Simulation summary

With DFT (r2SCAN), we obtain for an O atom (bonded to 2 In and 1 Ga; 2.77 Å from the defect) at an O vacancy holding one H (charge +1; as H on metal; the missing O was bonded to 1 Ga and 2 Zn; nearest metals Ga at 1.5 Å, Zn at 2.0 Å, Zn at 2.6 Å, Ga at 2.9 Å and Ga at 2.9 Å) in amorphous InGaZnO4 (cooled at 3 K/ps) (remark: such values missed their lab check; a learned potential made the glass; includes a lasting rearrangement of the glass) an electric quadrupole coupling constant C_Q of the O-17 nucleus of 4.58 MHz and a quadrupole asymmetry parameter η of 0.86.